With rev-vdW-DF2, we obtain for atomic H adsorbed on Ru(10-15) precovered with 1.2 cymene per nm² (1.69 nm² cell, cymene: p-cymene) a d<sub>min</sub>(H–Ru), adsorbate H to surface Ru of 1.88 Å.
Calculations on the etch step (*Ge)SiBr3 + H2O(g) → *GeH + SiBr3(OH)(g) (H2O breaking the last Si-Ge back bond) on H-terminated Ge(111) (one H per surface Ge atom) (simulation cell of 1.25 nm²) with transition-state theory on HSE06-D3(BJ)//r2SCAN+rVV10 with a ωB97M-V cluster correction (remark: r2SCAN+rVV10 missed its lab check on barriers) yield a log₁₀[r(1 Torr, 25 °C)/s⁻¹] for reaction from the gas phase (r per free site) of -26.0, a log₁₀[r(1 Torr, 250 °C)/s⁻¹] for reaction from the gas phase (r per free site) of -14.1, a log₁₀[r(1 Torr, 600 °C)/s⁻¹] for reaction from the gas phase (r per free site) of -7.6, a log10 of the forward rate constant (s⁻¹) at 25 °C, starting from the adsorbed reactant of -20.4 and a log10 of the forward rate constant (s⁻¹) at 250 °C, starting from the adsorbed reactant of -7.5.
With rev-vdW-DF2//r2SCAN+rVV10, we obtain for the reaction O-VO(OiPr)2* + H → O-VO(OiPr)* + iPrOH (ligand's removal by a hydrogen atom; following O-H* + VO(OiPr)3 → O-VO(OiPr)2* + iPrOH; the grafted V is bonded to one O of the surface) on α-cristobalite SiO<sub>2</sub>(101) with 4.9 Q3 silanols (single Si-OH) per nm² (A = 1.63 nm² per surface cell) (remark: not checked against measurements) an energy barrier measured from the adsorbed state of 0.10 eV, an E<sub>TS</sub> − E(separated reactants) of 0.04 eV, a reverse activation energy from the adsorbed products of 1.85 eV and an overall reaction barrier, maximum energy rise from any state to a subsequent state, including product desorption of 1.04 eV.
With ωB97M-V//ωB97X-D3(BJ), we obtain for the gas-phase protolysis Co(EtCp)2 + HI → Co(EtCp)I + EtCpH (EtCpH: 1-ethylcyclopentadiene) (remark: this method missed its lab check on activation energies) a transition-state enthalpy (298 K, doublet, step 2 of 2) relative to infinitely separated reactants of 46.3 kJ/mol.
With r2SCAN+rVV10, we obtain for hydroxylated monoclinic ZrO<sub>2</sub>(001), with 7.5 bridging OH per nm², after replacing 5.6 OH per nm² by Cl (surface area of 1.07 nm² per cell) a broken back-bond count per simulation cell of 0.
Calculations on an As vacancy near the interface of HfO2 on GaAs(110) (0.9 Å into the GaAs from interface 1, the upper (110) face of GaAs against HfO2, at a site bonded to 3 Ga + 1 Hf) with HSE06 (remark: one site in one model; a metastable level; this method missed its lab check) yield an optical (vertical) defect level for charge +3 → +2, referenced to the valence band edge of GaAs of 0.87 eV, a lattice relaxation energy following the vertical +3 → +2 transition of 0.58 eV, an optical (vertical) defect level for charge +2 → +3, referenced to the valence band edge of GaAs of -0.34 eV, a lattice relaxation energy following the vertical +2 → +3 transition of 0.63 eV and a configuration coordinate displacement ΔQ for the +3/+2 transition of 6.5 amu^½ Å.
With collision theory for hard spheres 5 Å across, we obtain for the gas-phase protolysis Ta((CH3)3CN)(N(CH3)2)3 + HCOOH → Ta((CH3)3CN)(N(CH3)2)2(HCOO) + HN(CH3)2 (remark: not checked against measurements; no saddle was found, and the real rate may be far lower) a decadic logarithm of an upper limit on the reaction rate constant in cm³ per molecule per second at 100 °C in the high-pressure limit of -9.5, a decadic logarithm of an upper limit on the reaction rate constant in cm³ per molecule per second at 200 °C in the high-pressure limit of -9.4, a decadic logarithm of an upper limit on the reaction rate constant in cm³ per molecule per second at 300 °C in the high-pressure limit of -9.4 and a decadic logarithm of an upper limit on the reaction rate constant in cm³ per molecule per second at 400 °C in the high-pressure limit of -9.3.
With r2SCAN, we obtain for a Ga atom (bonded to 4 O; 3.86 Å from the defect) at an O vacancy holding one H (charge -1; as H on metal; the missing O was bonded to 1 In, 1 Ga and 1 Zn; nearest metals Zn at 1.9 Å, Ga at 1.9 Å, In at 2.2 Å, Ga at 3.2 Å and In at 3.7 Å) in a-InGaZnO (In:Ga:Zn = 3:2:1) (remark: such values missed their lab check; a learned potential made the glass; metals trap two of the electrons, and in HSE06 such forms are almost never as stable as charge +1; the sign means little, as η is near 1) a C_Q(⁷¹Ga) of -12.2 MHz and an EFG asymmetry parameter η of 0.92.
With LC-ωPBE-D3(BJ)/SMD//B3LYP-D4, we obtain for OH⁻ attack on SiH<sub>2</sub>(OH)-H in water leading to Si–H cleavage (microsolvated by 3 extra waters, 1 mol/L etchant, associative route, not the most favorable path found) (remark: this method missed its lab check) a Gibbs free energy barrier at 25 °C (largest rise from the reactants or any preceding minimum) of 66.4 kJ/mol.
With r2SCAN+rVV10, we obtain for the reaction S-S + HBr → S-Br + H-S of one molecule with one S-S bond in amorphous GeS2 (at one 2.06 Å bond picked for a low transition state, with the attacked S bonded to 1 S and 1 Ge, and the leaving S to 2 S at an angle of 107° to the bond) (remark: a learned potential made the glass; the highest of 3 saddles; a higher saddle may lie on the way) a change in zero-point energy from the isolated gas molecule and empty glass to the transition state of 0.04 eV.
Calculations on an As vacancy near the interface of pseudomorphic Al0.25Ga0.75As on GaAs(001) (7.8 Å into the Al0.25Ga0.75As from interface 2, at a site bonded to 1 Al + 3 Ga) with HSE06 (remark: one site in one model; this method missed its lab check; includes rebonding) yield a configuration coordinate displacement ΔQ for the +1/-1 transition of 15.8 amu^½ Å.
With RPBE//r2SCAN+rVV10, we obtain for the removal of one surface atom as SiCl3(g) on Cl-covered Si(111) at 11.7 Cl atoms/nm², starting from the clean (2×2) reconstruction with adatoms and rest atoms (surface area of 1.53 nm² per cell) (remark: not checked against measurements; a rebuilt layer, which a real surface needn't reach; an upper bound) a removal energy at the easiest site found, with any ligands taken from the surface of 0.81 eV.
With r2SCAN, we obtain for a Zn atom (bonded to 4 O at 1.99 to 2.01 Å) in a-InGaZnO (In:Ga:Zn = 1:1:4) (defect-free, melt-quenched sample 5) (remark: such values missed their lab check; a learned potential made the glass) a ⁶⁷Zn quadrupolar coupling constant C_Q of -15.3 MHz and an EFG asymmetry parameter η of 0.88.
With rev-vdW-DF2, we obtain for the reaction NiCl2* → NiCl* + Cl* on Ni-terminated δ-Ni2Si(100) (axes b < a < c) precovered with 5.7 Cl per nm² (1.05 nm² cell) (remark: this method missed its lab check on clean surfaces' barriers; an adsorbed state may be short-lived; the saddle has no imaginary mode on a rigid slab) a reverse reaction barrier with respect to separately adsorbed products of 0.82 eV.
With r2SCAN on HSE06 geometries, we obtain for the (B<sub>Si</sub>–B<sub>Si</sub>) defect complex in β-CSi (3C polytype, charge -1, spin 1/2, about Cs symmetry, nucleus: Si with 4 C at 1.87 to 1.90 Å, 1.87 Å from the atom with the most spin, mean of 2 alike) an atomic spin population (Voronoi partitioning) of 0.008 electrons.
Calculations on C on O's site in alpha-Al2O3 (R-3c) (net spin 1 μB at charge +3 and 0 μB at charge +2) with HSE06 (remark: it has rearranged away from the named sites) yield a configuration coordinate displacement ΔQ for the +3/+2 transition of 1.54 amu^½ Å and a largest single-atom relaxation between charge states +3 and +2 of 0.20 Å.